Relaxed structures from a DFT study of the reaction O-H* + ZnEt2 → O-ZnEt* + C2H6 (first ligand exchange) on hydroxylated wurtzite ZnO(10-10), with 3.0 terminal OH, 3.0 bridging OH and 3.0 H2O per nm²

They can include metastable forms and reference structures, such as a clean host or a free molecule. Learned potentials proposed many of the starting structures, and made any amorphous part.

A slab (C2H36O80Zn65), relaxed in r2SCAN+rVV10 with the first 88 atoms held:
183
Lattice="12.9027 0 0 0 10.3924 0 0 0 30" pbc="T T F"
H 1.854 4.167 6.003
H 8.318 4.17 6.008
H 1.847 9.373 6
H 8.319 9.37 6.008
H 6.069 4.037 6.57
H 12.515 4.037 6.569
H 6.075 9.238 6.571
H 12.517 9.236 6.568
O 1.286 4.003 6.761
O 5.088 4.026 6.765
O 7.744 4.007 6.762
O 11.533 4.026 6.764
O 1.282 9.206 6.76
O 5.092 9.226 6.764
O 7.747 9.205 6.763
O 11.533 9.224 6.76
H 4.942 3.122 7.176
H 11.389 3.121 7.174
H 4.946 8.321 7.171
H 11.388 8.32 7.169
H 1.544 2.453 7.562
H 7.999 2.456 7.565
H 1.546 7.647 7.561
H 8.002 7.651 7.565
O 4.84 1.925 8.349
O 11.291 1.925 8.347
Zn 1.596 5.087 8.326
Zn 8.048 5.091 8.327
O 4.841 7.121 8.347
O 11.292 7.121 8.347
Zn 1.595 10.286 8.326
Zn 8.048 10.287 8.33
Zn 4.858 0.016 8.387
Zn 11.307 0.016 8.384
O 1.598 1.899 8.387
O 8.049 1.902 8.389
Zn 4.857 5.212 8.388
Zn 11.308 5.212 8.388
O 1.599 7.095 8.386
O 8.051 7.097 8.39
Zn 3.285 2.573 9.286
Zn 6.37 2.577 9.334
Zn 9.738 2.574 9.289
Zn 12.822 2.575 9.333
O 3.223 4.545 9.29
O 9.675 4.546 9.292
Zn 3.287 7.769 9.285
Zn 6.372 7.772 9.333
Zn 9.739 7.77 9.288
Zn 12.823 7.772 9.332
O 3.223 9.742 9.289
O 9.676 9.742 9.292
O 0.008 4.541 9.365
O 6.46 4.542 9.366
O 0.007 9.737 9.365
O 6.46 9.737 9.367
O 3.217 1.942 11.145
O 9.669 1.943 11.146
O 3.217 7.139 11.144
O 9.669 7.139 11.147
O 0 1.941 11.18
O 6.451 1.942 11.181
Zn 0.002 5.164 11.217
Zn 3.221 5.161 11.169
Zn 6.453 5.164 11.218
Zn 9.673 5.161 11.171
O 0 7.138 11.18
O 6.451 7.138 11.181
Zn 0.001 10.359 11.217
Zn 3.221 10.357 11.169
Zn 6.452 10.36 11.218
Zn 9.673 10.357 11.171
Zn 1.617 2.58 12.08
Zn 4.825 2.575 12.082
Zn 8.068 2.58 12.08
Zn 11.278 2.576 12.082
O 1.624 4.546 12.136
O 4.824 4.545 12.131
O 8.075 4.546 12.136
O 11.277 4.545 12.132
Zn 1.617 7.776 12.079
Zn 4.826 7.771 12.081
Zn 8.068 7.777 12.08
Zn 11.279 7.772 12.082
O 1.623 9.742 12.136
O 4.824 9.74 12.131
O 8.075 9.743 12.136
O 11.276 9.74 12.132
O 1.602 1.961 13.949
O 4.842 1.959 13.956
O 8.049 1.966 13.952
O 11.289 1.961 13.958
Zn 1.612 5.194 13.984
Zn 4.845 5.183 13.984
Zn 8.069 5.188 13.995
Zn 11.283 5.186 13.982
O 1.591 7.161 13.955
O 4.838 7.155 13.956
O 8.051 7.156 13.952
O 11.29 7.156 13.958
Zn 1.612 10.384 13.987
Zn 4.84 10.379 13.984
Zn 8.056 10.389 13.987
Zn 11.288 10.379 13.984
Zn 0.001 2.574 14.904
Zn 3.219 2.584 14.877
Zn 6.448 2.579 14.917
Zn 9.665 2.592 14.876
O 0 4.553 14.916
O 3.222 4.557 14.901
O 6.457 4.556 14.927
O 9.68 4.565 14.935
Zn 3.213 7.779 14.878
Zn 6.449 7.776 14.911
Zn 9.668 7.774 14.889
Zn 12.891 7.778 14.924
O 9.667 9.747 14.893
O 0.004 9.753 14.917
O 3.222 9.751 14.905
O 6.452 9.755 14.927
O 3.211 1.96 16.723
O 9.648 1.956 16.719
Zn 3.308 5.193 16.745
Zn 12.854 5.199 16.75
O 3.197 7.155 16.727
O 9.658 7.163 16.74
Zn 9.737 10.376 16.738
O 0.01 1.96 16.78
O 6.445 1.963 16.793
Zn 6.392 5.186 16.787
Zn 9.753 5.213 16.788
O 6.436 7.158 16.783
O 12.879 7.16 16.804
Zn 3.301 10.388 16.751
Zn 6.38 10.382 16.787
Zn 12.844 10.374 16.775
Zn 4.814 2.631 17.703
Zn 11.269 2.56 17.675
O 1.619 4.514 17.68
O 4.836 4.54 17.73
O 8.078 4.517 17.704
O 11.309 4.497 17.738
Zn 4.81 7.826 17.694
O 1.62 9.71 17.695
O 4.831 9.734 17.734
O 8.064 9.705 17.693
O 11.283 9.753 17.702
Zn 1.624 2.506 17.766
Zn 8.065 2.514 17.766
Zn 1.608 7.708 17.765
Zn 8.06 7.699 17.769
Zn 11.252 7.834 17.769
H 1.664 5.056 18.512
H 8.096 5.097 18.523
H 1.664 10.268 18.518
H 8.115 10.262 18.515
H 4.73 0.543 18.916
H 11.166 0.504 18.89
H 4.726 5.732 18.904
O 1.93 1.416 19.323
O 4.581 1.447 19.323
O 8.371 1.422 19.322
O 11.021 1.409 19.31
O 1.893 6.613 19.326
O 4.572 6.635 19.315
O 8.27 6.582 19.321
H 10.038 1.426 19.505
H 3.597 1.456 19.514
H 3.591 6.643 19.504
O 11.012 6.899 19.456
Zn 11.75 5.154 19.601
H 10.04 6.841 19.601
H 7.639 6.734 20.03
H 1.368 1.61 20.079
H 7.803 1.58 20.081
H 1.386 6.818 20.117
H 0.813 3.792 20.342
C 12.773 4.055 20.839
H 12.234 3.114 20.981
H 0.743 5.64 22.071
C 0.166 4.718 22.186
H 12.152 4.984 22.716
H 0.745 4.064 22.846

A slab (C2H36O80Zn65), relaxed in r2SCAN+rVV10 with the first 88 atoms held:
183
Lattice="12.9027 0 0 0 10.3924 0 0 0 30" pbc="T T F"
H 1.854 4.167 6.003
H 8.318 4.17 6.008
H 1.847 9.373 6
H 8.319 9.37 6.008
H 6.069 4.037 6.57
H 12.515 4.037 6.569
H 6.075 9.238 6.571
H 12.517 9.236 6.568
O 1.286 4.003 6.761
O 5.088 4.026 6.765
O 7.744 4.007 6.762
O 11.533 4.026 6.764
O 1.282 9.206 6.76
O 5.092 9.226 6.764
O 7.747 9.205 6.763
O 11.533 9.224 6.76
H 4.942 3.122 7.176
H 11.389 3.121 7.174
H 4.946 8.321 7.171
H 11.388 8.32 7.169
H 1.544 2.453 7.562
H 7.999 2.456 7.565
H 1.546 7.647 7.561
H 8.002 7.651 7.565
O 4.84 1.925 8.349
O 11.291 1.925 8.347
Zn 1.596 5.087 8.326
Zn 8.048 5.091 8.327
O 4.841 7.121 8.347
O 11.292 7.121 8.347
Zn 1.595 10.286 8.326
Zn 8.048 10.287 8.33
Zn 4.858 0.016 8.387
Zn 11.307 0.016 8.384
O 1.598 1.899 8.387
O 8.049 1.902 8.389
Zn 4.857 5.212 8.388
Zn 11.308 5.212 8.388
O 1.599 7.095 8.386
O 8.051 7.097 8.39
Zn 3.285 2.573 9.286
Zn 6.37 2.577 9.334
Zn 9.738 2.574 9.289
Zn 12.822 2.575 9.333
O 3.223 4.545 9.29
O 9.675 4.546 9.292
Zn 3.287 7.769 9.285
Zn 6.372 7.772 9.333
Zn 9.739 7.77 9.288
Zn 12.823 7.772 9.332
O 3.223 9.742 9.289
O 9.676 9.742 9.292
O 0.008 4.541 9.365
O 6.46 4.542 9.366
O 0.007 9.737 9.365
O 6.46 9.737 9.367
O 3.217 1.942 11.145
O 9.669 1.943 11.146
O 3.217 7.139 11.144
O 9.669 7.139 11.147
O 0 1.941 11.18
O 6.451 1.942 11.181
Zn 0.002 5.164 11.217
Zn 3.221 5.161 11.169
Zn 6.453 5.164 11.218
Zn 9.673 5.161 11.171
O 0 7.138 11.18
O 6.451 7.138 11.181
Zn 0.001 10.359 11.217
Zn 3.221 10.357 11.169
Zn 6.452 10.36 11.218
Zn 9.673 10.357 11.171
Zn 1.617 2.58 12.08
Zn 4.825 2.575 12.082
Zn 8.068 2.58 12.08
Zn 11.278 2.576 12.082
O 1.624 4.546 12.136
O 4.824 4.545 12.131
O 8.075 4.546 12.136
O 11.277 4.545 12.132
Zn 1.617 7.776 12.079
Zn 4.826 7.771 12.081
Zn 8.068 7.777 12.08
Zn 11.279 7.772 12.082
O 1.623 9.742 12.136
O 4.824 9.74 12.131
O 8.075 9.743 12.136
O 11.276 9.74 12.132
O 1.603 1.962 13.949
O 4.842 1.959 13.955
O 8.049 1.966 13.952
O 11.29 1.96 13.957
Zn 1.613 5.194 13.984
Zn 4.846 5.184 13.984
Zn 8.069 5.187 13.996
Zn 11.283 5.186 13.982
O 1.591 7.161 13.955
O 4.838 7.156 13.956
O 8.051 7.156 13.952
O 11.29 7.156 13.958
Zn 1.612 10.385 13.987
Zn 4.84 10.379 13.984
Zn 8.056 10.389 13.988
Zn 11.288 10.378 13.984
Zn 0 2.574 14.905
Zn 3.219 2.584 14.877
Zn 6.447 2.579 14.917
Zn 9.665 2.592 14.876
O 0 4.553 14.915
O 3.222 4.557 14.901
O 6.457 4.556 14.927
O 9.681 4.565 14.935
Zn 3.213 7.779 14.878
Zn 6.449 7.776 14.911
Zn 9.667 7.774 14.89
Zn 12.891 7.778 14.924
O 9.667 9.747 14.893
O 0.004 9.753 14.917
O 3.222 9.752 14.906
O 6.452 9.754 14.926
O 3.211 1.96 16.723
O 9.647 1.955 16.718
Zn 3.309 5.194 16.744
Zn 12.855 5.199 16.748
O 3.197 7.156 16.727
O 9.659 7.163 16.74
Zn 9.735 10.375 16.738
O 0.01 1.96 16.78
O 6.443 1.962 16.792
Zn 6.393 5.186 16.787
Zn 9.754 5.213 16.788
O 6.436 7.158 16.783
O 12.88 7.16 16.803
Zn 3.299 10.388 16.752
Zn 6.38 10.382 16.787
Zn 12.844 10.374 16.776
Zn 4.814 2.631 17.702
Zn 11.268 2.558 17.675
O 1.619 4.515 17.679
O 4.836 4.54 17.731
O 8.078 4.515 17.703
O 11.311 4.495 17.736
Zn 4.81 7.826 17.695
O 1.62 9.712 17.697
O 4.83 9.735 17.735
O 8.064 9.705 17.692
O 11.283 9.752 17.701
Zn 1.624 2.507 17.766
Zn 8.064 2.513 17.764
Zn 1.608 7.709 17.765
Zn 8.06 7.698 17.771
Zn 11.253 7.833 17.77
H 1.665 5.057 18.51
H 8.096 5.095 18.522
H 1.663 10.269 18.521
H 8.114 10.263 18.514
H 4.729 0.542 18.915
H 11.162 0.499 18.887
H 4.726 5.734 18.906
O 1.927 1.421 19.325
O 4.581 1.446 19.323
O 8.365 1.418 19.32
O 11.017 1.404 19.308
O 1.895 6.615 19.327
O 4.572 6.637 19.316
O 8.271 6.58 19.321
H 10.035 1.422 19.505
H 3.599 1.457 19.516
H 3.59 6.643 19.504
O 11.016 6.893 19.454
Zn 11.759 5.149 19.597
H 10.045 6.834 19.601
H 7.642 6.732 20.031
H 1.368 1.623 20.081
H 7.79 1.572 20.074
H 1.388 6.818 20.118
H 0.866 3.876 20.383
C 12.787 4.058 20.838
H 12.301 3.081 20.915
C 0.068 4.68 22.224
H 0.585 5.641 22.177
H 12.012 4.863 22.713
H 0.652 4.035 22.889

A slab (C2H36O80Zn65), relaxed in r2SCAN+rVV10 with the first 88 atoms held:
183
Lattice="12.9027 0 0 0 10.3924 0 0 0 30" pbc="T T F"
H 1.854 4.167 6.003
H 8.318 4.17 6.008
H 1.847 9.373 6
H 8.319 9.37 6.009
H 6.069 4.037 6.57
H 12.515 4.037 6.569
H 6.075 9.238 6.571
H 12.516 9.236 6.568
O 1.286 4.004 6.761
O 5.088 4.026 6.765
O 7.744 4.007 6.762
O 11.533 4.026 6.764
O 1.282 9.206 6.76
O 5.092 9.226 6.764
O 7.748 9.205 6.763
O 11.533 9.224 6.76
H 4.942 3.122 7.176
H 11.389 3.121 7.174
H 4.946 8.321 7.171
H 11.388 8.32 7.169
H 1.544 2.453 7.562
H 7.999 2.456 7.565
H 1.546 7.647 7.561
H 8.002 7.651 7.565
O 4.84 1.925 8.349
O 11.291 1.925 8.347
Zn 1.596 5.087 8.326
Zn 8.048 5.091 8.327
O 4.842 7.121 8.347
O 11.292 7.121 8.347
Zn 1.596 10.286 8.326
Zn 8.048 10.287 8.33
Zn 4.858 0.016 8.388
Zn 11.308 0.016 8.384
O 1.598 1.9 8.387
O 8.049 1.902 8.39
Zn 4.858 5.212 8.388
Zn 11.308 5.212 8.388
O 1.599 7.095 8.386
O 8.051 7.097 8.39
Zn 3.285 2.573 9.286
Zn 6.37 2.577 9.334
Zn 9.738 2.574 9.288
Zn 12.822 2.575 9.333
O 3.223 4.545 9.29
O 9.675 4.546 9.292
Zn 3.287 7.769 9.285
Zn 6.372 7.772 9.333
Zn 9.739 7.77 9.288
Zn 12.823 7.772 9.332
O 3.223 9.742 9.289
O 9.676 9.742 9.292
O 0.008 4.541 9.365
O 6.46 4.542 9.366
O 0.007 9.737 9.365
O 6.46 9.737 9.367
O 3.217 1.942 11.145
O 9.669 1.943 11.146
O 3.217 7.139 11.144
O 9.669 7.139 11.147
O 0 1.941 11.18
O 6.451 1.942 11.182
Zn 0.002 5.164 11.217
Zn 3.221 5.161 11.169
Zn 6.453 5.164 11.218
Zn 9.673 5.161 11.171
O 0 7.138 11.18
O 6.451 7.138 11.181
Zn 0.001 10.359 11.217
Zn 3.221 10.357 11.169
Zn 6.452 10.36 11.218
Zn 9.673 10.357 11.171
Zn 1.617 2.58 12.08
Zn 4.825 2.576 12.082
Zn 8.068 2.58 12.08
Zn 11.278 2.576 12.082
O 1.624 4.546 12.136
O 4.824 4.545 12.131
O 8.075 4.546 12.136
O 11.277 4.545 12.132
Zn 1.617 7.776 12.079
Zn 4.826 7.771 12.081
Zn 8.068 7.777 12.08
Zn 11.279 7.772 12.082
O 1.624 9.742 12.136
O 4.824 9.74 12.131
O 8.075 9.743 12.136
O 11.276 9.74 12.132
O 1.597 1.964 13.953
O 4.837 1.955 13.952
O 8.053 1.961 13.951
O 11.296 1.959 13.954
Zn 1.605 5.188 13.99
Zn 4.835 5.185 13.982
Zn 8.065 5.187 13.991
Zn 11.287 5.183 13.99
O 1.601 7.158 13.95
O 4.84 7.156 13.955
O 8.052 7.157 13.954
O 11.297 7.156 13.958
Zn 1.608 10.388 13.989
Zn 4.84 10.377 13.983
Zn 8.062 10.384 13.991
Zn 11.29 10.379 13.985
Zn 3.217 2.581 14.878
Zn 6.445 2.581 14.902
Zn 9.672 2.597 14.867
Zn 12.899 2.58 14.916
O 0 4.558 14.93
O 3.219 4.554 14.904
O 6.448 4.557 14.91
O 9.674 4.568 14.922
Zn 0.003 7.781 14.91
Zn 3.217 7.781 14.876
Zn 6.448 7.769 14.912
Zn 9.672 7.767 14.881
O 6.453 9.745 14.922
O 9.674 9.741 14.903
O 0.002 9.759 14.931
O 3.22 9.753 14.906
Zn 9.76 0.004 16.742
O 3.212 1.963 16.728
O 9.682 1.961 16.707
Zn 3.307 5.188 16.748
O 3.216 7.153 16.722
O 9.666 7.152 16.74
Zn 12.837 0.004 16.789
O 6.429 1.955 16.771
O 12.897 1.976 16.799
Zn 6.423 5.162 16.778
Zn 9.684 5.168 16.801
Zn 12.825 5.187 16.786
O 0.008 7.16 16.785
O 6.455 7.152 16.794
Zn 3.303 10.39 16.752
Zn 6.374 10.384 16.777
Zn 8.071 2.531 17.7
Zn 4.822 2.636 17.703
Zn 11.264 2.649 17.702
O 1.619 4.521 17.69
O 4.845 4.547 17.733
O 8.053 4.511 17.712
Zn 8.076 7.737 17.711
Zn 4.82 7.822 17.695
Zn 11.283 7.84 17.67
O 1.619 9.713 17.693
O 4.832 9.73 17.735
O 8.071 9.737 17.68
O 11.287 9.745 17.735
Zn 1.624 2.514 17.763
O 11.274 4.562 17.755
Zn 1.629 7.705 17.759
H 1.671 5.076 18.513
H 1.671 10.265 18.518
H 8.115 10.309 18.497
H 4.735 0.543 18.914
H 11.17 0.562 18.921
H 4.724 5.723 18.887
H 11.189 5.734 18.875
O 1.933 1.43 19.327
O 4.587 1.447 19.322
O 8.366 1.44 19.283
O 11.011 1.465 19.324
O 1.941 6.63 19.327
O 4.596 6.626 19.314
O 11.103 6.645 19.312
H 3.604 1.459 19.514
H 10.021 1.474 19.491
Zn 7.692 4.952 19.544
H 3.617 6.649 19.519
O 8.314 6.875 19.464
H 10.156 6.72 19.563
H 7.799 1.646 20.033
H 1.368 1.597 20.086
H 1.368 6.793 20.08
H 7.946 7.362 20.209
H 6.18 3.492 20.921
C 6.996 4.175 21.181
H 7.783 3.559 21.631
H 5.723 5.851 21.751
C 6.511 5.23 22.179
H 7.323 5.895 22.487
H 6.112 4.774 23.092

A slab (C2H36O80Zn65), relaxed in r2SCAN+rVV10 with the first 88 atoms held:
183
Lattice="12.9027 0 0 0 10.3924 0 0 0 30" pbc="T T F"
H 1.854 4.167 6.003
H 8.318 4.17 6.008
H 1.847 9.373 6
H 8.319 9.37 6.009
H 6.069 4.037 6.57
H 12.515 4.037 6.569
H 6.075 9.238 6.571
H 12.516 9.236 6.568
O 1.286 4.004 6.761
O 5.088 4.026 6.765
O 7.744 4.007 6.762
O 11.533 4.026 6.764
O 1.282 9.206 6.76
O 5.092 9.226 6.764
O 7.748 9.205 6.763
O 11.533 9.224 6.76
H 4.942 3.122 7.176
H 11.389 3.121 7.174
H 4.946 8.321 7.171
H 11.388 8.32 7.169
H 1.544 2.453 7.562
H 7.999 2.456 7.565
H 1.546 7.647 7.561
H 8.002 7.651 7.565
O 4.84 1.925 8.349
O 11.291 1.925 8.347
Zn 1.596 5.087 8.326
Zn 8.048 5.091 8.327
O 4.842 7.121 8.347
O 11.292 7.121 8.347
Zn 1.596 10.286 8.326
Zn 8.048 10.287 8.33
Zn 4.858 0.016 8.388
Zn 11.308 0.016 8.384
O 1.598 1.9 8.387
O 8.049 1.902 8.39
Zn 4.858 5.212 8.388
Zn 11.308 5.212 8.388
O 1.599 7.095 8.386
O 8.051 7.097 8.39
Zn 3.285 2.573 9.286
Zn 6.37 2.577 9.334
Zn 9.738 2.574 9.288
Zn 12.822 2.575 9.333
O 3.223 4.545 9.29
O 9.675 4.546 9.292
Zn 3.287 7.769 9.285
Zn 6.372 7.772 9.333
Zn 9.739 7.77 9.288
Zn 12.823 7.772 9.332
O 3.223 9.742 9.289
O 9.676 9.742 9.292
O 0.008 4.541 9.365
O 6.46 4.542 9.366
O 0.007 9.737 9.365
O 6.46 9.737 9.367
O 3.217 1.942 11.145
O 9.669 1.943 11.146
O 3.217 7.139 11.144
O 9.669 7.139 11.147
O 0 1.941 11.18
O 6.451 1.942 11.182
Zn 0.002 5.164 11.217
Zn 3.221 5.161 11.169
Zn 6.453 5.164 11.218
Zn 9.673 5.161 11.171
O 0 7.138 11.18
O 6.451 7.138 11.181
Zn 0.001 10.359 11.217
Zn 3.221 10.357 11.169
Zn 6.452 10.36 11.218
Zn 9.673 10.357 11.171
Zn 1.617 2.58 12.08
Zn 4.825 2.576 12.082
Zn 8.068 2.58 12.08
Zn 11.278 2.576 12.082
O 1.624 4.546 12.136
O 4.824 4.545 12.131
O 8.075 4.546 12.136
O 11.277 4.545 12.132
Zn 1.617 7.776 12.079
Zn 4.826 7.771 12.081
Zn 8.068 7.777 12.08
Zn 11.279 7.772 12.082
O 1.624 9.742 12.136
O 4.824 9.74 12.131
O 8.075 9.743 12.136
O 11.276 9.74 12.132
O 1.603 1.964 13.953
O 4.841 1.96 13.956
O 8.05 1.961 13.951
O 11.292 1.96 13.955
Zn 1.617 5.194 13.988
Zn 4.841 5.181 13.986
Zn 8.06 5.192 13.987
Zn 11.287 5.186 13.979
O 1.605 7.163 13.956
O 4.839 7.153 13.958
O 8.043 7.161 13.954
O 11.288 7.157 13.955
Zn 1.613 10.387 13.989
Zn 4.84 10.379 13.984
Zn 8.056 10.385 13.99
Zn 11.287 10.381 13.983
Zn 3.22 2.593 14.878
Zn 6.449 2.576 14.918
Zn 9.666 2.583 14.876
Zn 12.901 2.578 14.908
O 0.002 4.556 14.909
O 3.221 4.567 14.92
O 6.457 4.554 14.921
O 9.673 4.556 14.903
Zn 3.225 7.772 14.895
Zn 6.442 7.774 14.928
Zn 9.662 7.781 14.876
Zn 12.898 7.784 14.898
O 3.222 9.745 14.904
O 0.001 9.76 14.923
O 6.451 9.752 14.926
O 9.671 9.753 14.906
O 3.213 1.956 16.72
O 9.664 1.962 16.725
Zn 9.749 5.189 16.748
O 9.659 7.153 16.723
Zn 3.312 10.385 16.746
Zn 12.823 0.001 16.779
O 6.455 1.946 16.788
O 12.892 1.972 16.788
Zn 3.329 5.203 16.773
Zn 6.391 5.195 16.777
Zn 12.819 5.194 16.752
O 3.209 7.162 16.757
O 6.434 7.166 16.801
O 12.889 7.162 16.774
Zn 6.384 10.364 16.79
Zn 9.745 10.39 16.752
Zn 4.825 2.613 17.697
Zn 11.264 2.637 17.703
O 1.61 4.508 17.671
O 4.854 4.513 17.714
O 8.074 4.513 17.691
O 11.29 4.548 17.732
Zn 1.61 7.74 17.715
Zn 11.259 7.834 17.685
O 1.615 9.739 17.681
O 4.831 9.736 17.743
O 8.074 9.702 17.698
O 11.282 9.74 17.733
Zn 1.622 2.487 17.75
Zn 8.069 2.506 17.76
Zn 8.063 7.692 17.766
Zn 4.807 7.825 17.799
H 1.573 5.002 18.513
H 8.133 5.07 18.514
H 1.662 10.276 18.515
H 8.121 10.258 18.52
H 4.73 0.538 18.919
H 11.182 0.551 18.92
H 11.202 5.735 18.891
H 5.001 5.811 18.939
O 1.935 1.439 19.332
O 4.585 1.444 19.327
O 8.383 1.426 19.326
O 11.032 1.455 19.325
O 8.416 6.614 19.326
O 11.076 6.638 19.316
O 4.719 6.654 19.367
O 1.67 6.785 19.405
H 3.601 1.462 19.515
H 10.047 1.463 19.515
H 10.098 6.656 19.529
H 0.849 6.795 19.908
H 1.39 1.643 20.097
H 7.814 1.589 20.082
H 7.819 6.756 20.067
Zn 3.245 5.917 20.318
H 0.823 3.988 20.475
H 3.249 3.572 21.186
C 1.197 4.206 21.482
C 2.705 4.469 21.499
H 0.625 5.065 21.843
H 0.918 3.355 22.114
H 3.04 4.676 22.519
